DFT results

With r²SCAN+rVV10, we obtain for Tl6W2TeO18 (P321) a volumetric mass density of 9.38 g/cc, a formation energy with respect to competing phases of 38 meV per atom and an E_coh of 4.46 eV per atom.

With r²SCAN, we obtain for Ti16N17 (P-6m2) a formation energy from the elements of -1.83 eV per atom.

With RPBE, we obtain for Co2NiSb3(11-20) surface (P63/mcm) a RPBE ΔE_ads(*H) of -0.45 eV.

With r²SCAN, we obtain for cubic perovskite AgZnF3 a total magnetic moment per atom of 0.00 Bohr magnetons per atom.

Calculations on C on N's site in HfZrN2IBr (P21/m) with r²SCAN+rVV10, against HSE06's band edges yield a peak position of the acceptor luminescence band of 1.87 eV and a classical carrier capture barrier ΔE_b of 2.59 eV.

With r²SCAN, we obtain for Ni5Ge (Cmme) a formation energy from the elements of -0.12 eV per atom.

With r²SCAN+rVV10, we obtain for NaSr4GaAs2Te3 (C2/c) a total magnetic moment per atom of 0.00 Bohr magnetons per atom.

With HSE06, we obtain for ordered Ge0.125Si0.875 (R-3m) a computed E_g of 0.84 eV.